## magnesium selenide MgSe (P63mc, #186), +3.6% [11-20]/[1-100] shear strain
LDA results
direction-averaged hole mass mh (harmonic mean): 0.702 mₑ